Calculated properties

r²SCAN on HSE06 geometries run on anatase titanium dioxide (#141), (V_{Ti} + V_{O}) complex, charge -1, spin 1/2, about Cs symmetry, nucleus: Ti with 6 O at 1.80 to 2.18 Å, 1.98 Å from the atom with the most spin, mean of 2 alike (remark: this charge is never the stable one) finished: quadrupole coupling eQVzz/h of ⁴⁷Ti = -15.3 MHz, net spin on the atom (in its Voronoi cell) = -0.029 electrons